| crystal | space group | system | functional | remark | result |
|---|---|---|---|---|---|
| CsNiCrF6 | Imma, #74 | - | r²SCAN+U | the magnetic order is undecided | site magnetic moment (max.) 2.39 Bohr magnetons; magnetization 0.00 T; energy of the lowest non-ferromagnetic order relative to the ferromagnetic state -5 meV per magnetic atom |
| MnCrSeS | Cm, #8 | - | HSE06 hybrid DFT | - | calculated min. direct gap 1.94 eV |
| TlAuSe2 | Pmmm | - | HSEsol | - | calculated Eg 0.00 eV |
| BeZrN2 | P3m1 | - | HSE06 hybrid DFT | - | calculated Eg 2.96 eV |
| BaCaFe2O5 | P4/mmm, #123 | - | r2SCAN meta-GGA | - | heat of formation -2.40 eV atom⁻¹ |
| ThTi2N4 | Pnma | - | r2SCAN meta-GGA | - | mean atomic volume 13.7 Å^3/atom |
| Li2NiGa2 | R3m, #160 | - | r2SCAN meta-GGA | - | heat of formation -0.29 eV atom⁻¹ |
| Ca2RhAg | Fm-3m, #225 | - | r2SCAN meta-GGA | - | net spin moment 0.00 Bohr magnetons per atom |
| Ga2Si2O7 | C2/m, #12 | - | HSE06 hybrid DFT | - | calculated Eg 5.74 eV |
| SiPS2 | P2/m, #10 | start: r²SCAN | GW (G0W0 from r²SCAN) | - | calculated Eg 2.66 eV |
| NaBiTi2O6 | P4mm, #99 | - | r²SCAN+rVV10 | - | net spin moment 0.00 Bohr magnetons per atom |
| CoF3 | P4/mbm | - | r²SCAN+U | - | net spin moment 0.00 Bohr magnetons per atom |
| CdMnS2 | R3m, #160 | - | r2SCAN meta-GGA | - | mean atomic volume 23.4 Å^3/atom |
| CsPO3 | P21, #4 | - | HSE06 hybrid DFT | - | calculated min. direct gap 7.15 eV |
| Rb2FeAuF6 | C2/m | - | r²SCAN+U | - | net spin moment 0.00 Bohr magnetons per atom |
| CsPF6 | Pa-3, #205 | - | r²SCAN0 | - | mean atomic volume 16.6 Å^3/atom |
| NbOs3B2 | P6/mmm, #191 | - | r2SCAN meta-GGA | - | mean atomic volume 12.5 Å^3/atom |
| Sr3Fe2O4F4 | Imm2 | - | r²SCAN+U | - | calculated min. direct gap 1.67 eV |
| BaNiFeF7 | Imma, #74 | - | DFT (PBE) | - | site magnetic moment (max.) 3.80 Bohr magnetons; magnetization 0.22 T |
| YAlSi | Cmcm, #63 | - | DFT (PBE) | - | net spin moment 0.00 Bohr magnetons per atom |
| TaWAl | P3m1 | - | DFT (PBE) | - | ρ_calc 13.03 g/cm³; decomposition energy ΔEd (compound minus competing phases) 127 meV/atom; atomisation energy per atom 6.73 eV atom⁻¹; N(EF) 0.31 per eV per atom |
| Li2CoI2Cl2 | Cmmm, #65 | - | r²SCAN+rVV10 | - | calculated Eg 0.86 eV |
| CsBr3 | Pnma, #62 | - | G0W0 from r²SCAN, before the exciton | - | calculated fundamental gap from G0W0 without electron–hole interaction 4.54 eV |
| Ca3Fe2O5Cl2 | I4/mmm, #139 | - | r²SCAN+U | - | heat of formation -2.50 eV atom⁻¹ |